{"compound": "orthorhombic NiSr2O3", "space_group": "Immm", "method": "r²SCAN+rVV10", "density ρ [g/cm^3]": 5.60, "energy relative to competing phases [meV atom⁻¹]": -21, "cohesive energy Ec [eV per atom]": 5.33}